Simulation summary

Crystal & Space group & Case & Method & Remark & Result \\
\hline
inward hopping of C at the Ru (0001) facet & - & from the most stable adsorbed state of C to its most stable absorbed state at depth ≤ 2.15 Å, at 1.7 atoms/nm² & BEEF-vdW + harmonic transition-state theory on rescaled rev-vdW-DF2 geometries and vibrations & - & base-10 logarithm of the rate constant in s⁻¹ at 200 °C -3.5; base-10 logarithm of the rate constant in s⁻¹ at 300 °C -0.6; base-10 logarithm of the rate constant in s⁻¹ at 400 °C 1.4 \\
gaseous GaMe2(NH3)⁺ & - & singlet, cation of: amminedimethylgallium & ωB97X-D3(BJ) & - & zero-point vibrational energy 3.020 eV \\
acetylacetone (enol) adsorbed on fluorinated monoclinic HfO2(-111), with 18.3 F per nm² & - & coverage 0.76 per nm², intact & HSE06-D3//r2SCAN+rVV10 & not checked against measurements; the surface is metastable, as it has a lower form; a bond of the surface opens & adsorption energy, negative when adsorption is favourable -1.57 eV \\
α-Al2O3 & R-3c & Au on Al's site, in its lowest form at each charge & DD-r2SCAN & not checked against measurements & P_min (q = -2, EF at VBM), lowest principal value of the elastic dipole tensor Pij (P > 0 for expansion) 11.8 eV; intermediate principal value of the force dipole tensor (elastic dipole, positive for dilation of the crystal) in the -2 charge state, EF at the valence band top 37.5 eV; highest principal component of the elastic dipole tensor, P_max (charge state -2, Fermi level at the valence band maximum, positive for expansion of the host) 37.5 eV \\
diamond cubic Si & Fd-3m & Ge on Si's site, neutral & r2SCAN + T-matrix and Boltzmann transport & this method missed its lab check & defect concentration for a 10% reduction in lattice thermal conductivity at 300 K 1e+19 per cm³; defect concentration for a 50% reduction in lattice thermal conductivity at 300 K 2e+20 per cm³ \\
amorphous InGaZnO4 of low density (5.53 g/cm³) & - & O atom (bonded to 1 Ga and 2 Zn; 3.28 Å from the defect) at an O vacancy (charge +2; the missing O was bonded to 1 Ga and 2 Zn; nearest metals Zn at 2.2 Å, Ga at 2.3 Å, Zn at 2.5 Å, Zn at 3.1 Å and Ga at 3.7 Å) & HSE06 on r2SCAN geometries & such values missed their lab check; a learned potential made the glass & C_Q(¹⁷O) 5.16 MHz \\
LuSi & Cmcm, no. 63 & (010)-oriented single crystal, current direction [001], completely diffuse boundary scattering at the surfaces & r2SCAN + a Boltzmann size-effect model & not checked against measurements; its bulk resistivity comes from a calculation that missed its lab check & square-wire resistivity at 295 K and 5 nm linewidth 16.9 μΩ·cm; square-wire resistivity at 295 K and 10 nm linewidth 13.1 μΩ·cm; square-wire resistivity at 295 K and 20 nm linewidth 11.1 μΩ·cm \\
pristine W(110) & - & reaction benzotriazole → C6H4N3* + H* (by C-H scission), surface cell area 1.13 nm², p = 10 Pa & transition-state theory on r2SCAN+rVV10 & this method missed its lab check on sticking probabilities; assumes that the H is carried off; with estimated vibrations & log10(net TOF / s⁻¹) at 150 °C, without competing reactions 4.4; log10(net TOF / s⁻¹) at 250 °C, without competing reactions 4.3; log10(net TOF / s⁻¹) at 350 °C, without competing reactions 4.3; log10(net TOF / s⁻¹) at 450 °C, without competing reactions 4.3 \\
oxidation of the Si–H bond in SiHF2-H by HO2⁻ in water & - & explicit solvation by 3 extra waters, 1 molar etchant, oxidation in more than one elementary step & ωB97M-V/SMD//B3LYP-D4 & this method missed its lab check; in ωB97M-V/SMD it lies below a neighboring minimum, so is no barrier from that side & Gibbs free energy change from the isolated reactants to the second transition state (involving 2 H transfers) at 25 °C 4.5 kJ mol⁻¹ \\
anatase-type TiO2 containing 1 oxygen vacancy and 1 Ti-site Sr for every 16 formula units & - & lowest in energy of the configurations tested, no applied stress, space group Pm & HSE06 on r2SCAN+rVV10 geometries & not checked against measurements & computed electronic band gap 3.52 eV \\
N_Te in free-standing monolayer GaTe & - & - & rev-vdW-DF2 & such values missed their lab check & ε(0/+) − Ev -0.16 eV; Ec − ε(0/+) 1.61 eV; (+1/0) charge transition level relative to the vacuum level -5.65 eV; ε(−/0) − Ev 0.67 eV; Ec − ε(−/0) 0.79 eV; (0/-1) charge transition level relative to the vacuum level -4.83 eV \\
H-precovered 4H-SiC(000-1) surface with bilayer steps, bare only where the reaction needs open sites & - & reaction Br* + H* → HBr(g) (recombinative desorption) at two neighbouring atoms of a step's edge (Si-Br and Si-H), periodic surface cell, 2.62 nm² & r2SCAN+rVV10 & the saddle may be that of another motion & Bader charge on the reacting H atom in the transition state 0.13 e; Bader charge on the reacting Br atom in the transition state -0.14 e \\
bare AlN(10-10) & - & band of the antisymmetric Al-N stretch of N bonded to two Al and Mo (mixed with the skeletal bend at Mo bonded to Cl, N and two O; one mode per cell) at the reacting site after the step MoO2Cl2 → MoO2Cl* + Cl*, supercell cross-section 0.9 nm² & rev-vdW-DF2 & the product may have lower forms & harmonic frequency ω 691 cm⁻¹ \\
α-quartz O2Si & P3_221, no. 154 & Pd diffusing interstitially, path: the lowest for long-range travel along one line, charge +1 & DFT-HSE06 & a rival form or path lies close; the supercell may bias an open shell's anisotropy; not checked against measurements & lowest principal value of the migration dipole tensor, P_saddle − ⟨P_ground⟩ with the ground state averaged over its orientations (positive when it dilates the lattice) -0.8 eV; middle eigenvalue of ΔP = P_saddle − ⟨P_ground state⟩, with ⟨ ⟩ the average over orientations (positive for lattice expansion) 0.0 eV; largest eigenvalue of ΔPij = Pij(saddle) − ⟨Pij(ground state)⟩ averaged over orientations (positive for lattice expansion) 3.6 eV \\
rhombohedral Sb2Te3 & R-3m & interstitial H & DD-RSH-CAM & - & d_min(H–Te), q = +1 1.90 angstrom; d_min(H–Sb), q = -1 1.73 angstrom \\
bare wurtzite ZnO(10-10) & - & ordered monolayer of the thiol C18H38S (R-SH → RS* + H*, R = octadecyl, H* on a surface anion), 3.98 molecules per nm², 2 per cell & rev-vdW-DF2 & this kind of calculation missed its lab check & monolayer thickness (top atom of the uncoated surface to top atom of the molecules, excluding H) 18.0 angstrom \\
wurtzite GaN with B on 16.7% of the cation sites & - & (0001) film at -1% biaxial strain, one quasi-random Ga40B8N48 cell, uniform polarization reversal through the layered hexagonal structure & DFT-r2SCAN & the same calculation in r2SCAN+rVV10 missed its lab check; real films switch at far lower fields & intrinsic switching field from the maximum slope of the energy path, forward 40.4 MV/cm; backward intrinsic coercive field (maximum-slope estimate from the switching path) 38.3 MV/cm \\
Si(001)-2×1:H with one Sb substituent at the partner site of the first atom's dimer & - & reaction H* + H* → H2(g) (recombinative desorption) at neighbouring atoms of two dimers in one row (Si-H and Si-H), bare Sb (no H), cell area 2.36 nm² & r2SCAN+rVV10 & - & zero-point energy correction to the activation energy -0.10 eV; ZPE(separated products) − ZPE(initial state) -0.16 eV \\
adsorbed-state dissociation Al(N(CH3)2)(C2H5)* → Al(C2H5)* + N(CH3)2* on Al3Sc(111) terminated by both Al and Sc & - & - & r2SCAN+rVV10//rev-vdW-DF2 & this method puts whole depositions too far uphill & surface reaction energy ΔE, each adsorbate in its own cell 0.32 eV \\
ZnO (P63mc) at a doping level of 2.6×10²¹ cm⁻³ (6.25% substitution of Zn by Y) & - & without spin-orbit coupling, periodic arrangement of neutral dopant atoms, undoped bulk r2SCAN cell dimensions & TASK on r2SCAN geometries & not checked against measurements & change in energy with doping of the lowest level arising from valence band edge splitting -0.600 eV; spectral weight of the lowest VBM-derived level 9 %; doping-induced shift of the second-lowest sublevel of the split valence band edge 0.017 eV; weight of the second-lowest split VBM level in the spectral function 76 % \\
AlTi & P4/mmm, no. 123 & one P atom captured by the Al monovacancy & DFT-r2SCAN & not checked against measurements; run without spin, though r2SCAN would give the crystal moments & base-10 logarithm of the number of vacancies per host atom needed to bind half of the phosphorus atoms at 100 °C -62.3; base-10 logarithm of the number of vacancies per host atom needed to bind half of the phosphorus atoms at 400 °C -35.2; base-10 logarithm of the number of vacancies per host atom needed to bind half of the phosphorus atoms at 800 °C -22.6 \\
isolated neutral Ar–Pd atom pair & - & lowest electronic state found, relative to the separated-atom limit & scalar-relativistic MP2 & not checked against measurements & E_int at R = 0.7 Å 519.2 eV; E_int at R = 0.8 Å 305.8 eV; E_int at R = 0.9 Å 183.3 eV; E_int at R = 1 Å 113.2 eV; E_int at R = 1.1 Å 71.91 eV; E_int at R = 1.2 Å 46.49 eV \\
B3 AlP & - & B(Al) defect, defect conc. 1E20/cm³, charge 0 & PBEsol (partly with r2SCAN force constants) + T-matrix and Boltzmann transport & the same calculation in r2SCAN missed its lab check & thermal conductivity (lattice part, 200 K) 91.7 W/(m K); thermal conductivity (lattice part, 400 K) 43.5 W/(m K); thermal conductivity (lattice part, 600 K) 28.5 W/(m K) \\
gas-phase electron-impact dissociative ionization e + SiH2(OH2) → SiH(OH2)⁺ + H + 2e & - & - & B2GP-PLYP-D3(BJ)//ωB97X-D3(BJ) & not checked against measurements & thermochemical threshold at 0 K 9.53 eV \\
gaseous Si(SiMe3)Cl3 & - & - & PBE0-D3(BJ) & - & permanent dipole moment 3.16 D; HOMO energy, E_HOMO -7.87 eV; computed HOMO–LUMO gap 7.48 eV; zero-point vibrational energy 308.0 kJ mol⁻¹; standard molar entropy at 298 K 474 J/(mol K); strongest infrared absorption peak, harmonic wavenumber 869 cm⁻¹ \\
NiSi & Pnma, no. 62 & free-standing [010] NW (diameter 0.8 nm), modeled as a periodic Ni7Si7 cell of 14 atoms & DFT-r2SCAN & partly reconstructed from the ideal cut; magnetic here, unlike the bulk, perhaps spuriously; functionals differ widely on its moments; its moments gain little, and may vanish with more k-points & density of states at the Fermi level 0.406 states/(eV atom) \\
atomic Ni adsorbed on Al/Ni-terminated NiAl(110) precovered with 6.4 O per nm² & - & 0.94 nm² cell & optB88-vdW//rev-vdW-DF2 & the same calculation in rev-vdW-DF2 missed its lab check on clean surfaces; the search may have missed a lower arrangement of the layer & formation energy with respect to Ni(s) 0.98 eV; ΔΔE_ads vs. clean surface (positive = weaker binding) 0.07 eV \\
a free-standing (111) film of 5 cation layers cut from polar orthorhombic (Pca21) Hf0.5Zr0.5O2 & - & polar axis c, Hf and Zr in alternate planes, with 1 × (O²⁻ added on the positive face and O²⁻ taken off on the negative face) per 45 Å² cell & LDA on r2SCAN+rVV10 geometries & not checked against measurements; includes the effect of the field from its faces' net charge; it may have no barrier to the lower form; only metastable & slab energy in excess of the bulk crystal divided by the total area of both surfaces 1.810 J/m2; energy with respect to the bulk monoclinic (P21/c) phase 555.9 meV per cation; per-pair energy of adding charges to the surfaces of the bare film (negative means energetically favourable) 1.243 eV \\
AsIn & - & O(As) defect, q = +1, n_def = 1 × 10²⁰ cm⁻³, no scattering by free carriers & HSE06 (partly with r2SCAN force constants) + T-matrix and Boltzmann transport & the same calculation in r2SCAN missed its lab check on dopants that give free carriers; the defect's scattering is probably a little low & decrease in the lattice contribution to the thermal conductivity at 300 K 64 %; increase in thermal resistivity at 300 K 65 m K/kW \\
Li5Na2Sn4 & R-3m, no. 166 & r2SCAN-optimized geometry & LAK + Boltzmann transport with a constant mean free path & not checked against measurements & relative resistivity change in a transverse magnetic field (orbital effect, averaged over three axes, B times mean free path of 100 T nm) 2.7 %; relative resistivity change in a transverse magnetic field (orbital effect, averaged over three axes, B times mean free path of 1000 T nm) 120 %; longitudinal Lorentz-force magnetoresistance Δρ/ρ0 (three-axis mean, B × mean free path = 100 T nm) 0.98 %; longitudinal Lorentz-force magnetoresistance Δρ/ρ0 (three-axis mean, B × mean free path = 1000 T nm) 33 % \\
bare m-ZrO2(-111) surface & - & C atom (in C2H6N; bonded to 3 H and N; C-N 1.43 Å) of reacted Zr(NMe2)4 (split into C6H18N3Zr (on O and Zr) and C2H6N (on Zr)), adsorbate coverage of 0.75 per nm² & r2SCAN+rVV10 & other products may be lower & minimum C–H bond length 1.09 angstrom; maximum bond distance r_max(C–H) 1.12 angstrom; z − z(top heavy atom of the adsorbate-free surface) 1.6 angstrom \\
CaSi2 & R-3m, no. 166 & Vac(Si) defect & DFT-PBEsol & the same calculation in r2SCAN missed its lab check on diffusion in compounds & migration barrier perpendicular to the c axis 0.05 eV; Q⊥c (formation plus migration), stoichiometric crystal at 300 °C 1.13 eV \\